First-principles data

Y4Cu5As8 [Amm2] by DFT-r2SCAN => normalized first moment of the occupied As 4p projected density of states about EF -3.68 eV